First-principles data

1. B2MnTa [Amm2], +1.5% isotropic strain within the (010) plane: vdW-DF-C09 magnetization M 0.43 μB/atom
2. Al12CrMoTi2 [P4/mmm]: DFT (PBEsol) magnetization M 0.10 μB/atom